Calculated properties

We ran hybrid DFT (HSE06) on ordered Rb3AuBr0.5Cl1.5 (C2/m, no. 12) and found that its computed Eg is 3.64 eV.

When KNpO3 (Pnma, no. 62) is calculated with r2SCAN+U, the computed Eg is 1.53 eV.

When RbTl2SbO4 (Cm) is calculated with DFT (r2SCAN), the computed Eg is 2.68 eV.

We ran hybrid DFT (HSE06) on ordered Hg0.5Zn0.5Br2 (I41/a, no. 88) and found that its computed Eg is 3.04 eV.